crystal	space group	case	method	remark	result
NiWO4	P2/c	Pb substituting for Ni, 1 in 4	r2SCAN+rVV10	not the ground state	total spin magnetic moment of the cell 6 μB; largest on-site spin moment 1.700 μB
double perovskite La2FeCoO6	No. 148	(11-20) face, thickness t = 10.9 Å	HSE	-	largest on-site spin moment 4.066 μB
TiPt3Si6	No. 156	(11-20) face, thickness t = 5.7 Å	GGA-PBEsol	-	theoretical electronic band gap 0.00 eV
Ga2AsSb	No. 31	Sn replacing Ga (Sn_{Ga}) (next to 1 As and 3 Sb), sublattice concentration 1/16	r2SCAN+SOC	doubtful: it includes the strain energy of another functional's geometry	substitutional energy 1.38 eV
Hf3Rh4In	No. 166	neutral Hf vacancy (V_{Hf}) (8-fold site), 32-site supercell	GGA-PBEsol	-	near-Fermi-level density of states (DOS, window half-width ≈ 0.4 eV) 0.686 states/eV per atom
W3Mo3RuIr	No. 146	neutral Ir vacancy (V_{Ir}), 32 atoms per supercell, pure elements as reference	HSE	doubtful: it includes the strain energy of another functional's geometry	energy of formation 4.12 eV
ZrTiAs2Te2	No. 44	-	GGA-PBEsol	-	softest optical mode frequency at q = 0 (negative if unstable) 105.2 1/cm
Y2CoNi3As4	No. 21	Sn replacing As (Sn_{As}) (site 3 of 3), sublattice concentration 1/12	r²SCAN	-	near-Fermi-level density of states (DOS, window half-width ≈ 0.4 eV) 0.348 states/eV per atom; spin polarization near E_F 1.60 %; total spin magnetic moment of the cell 4.116 μB; largest on-site spin moment 1.386 μB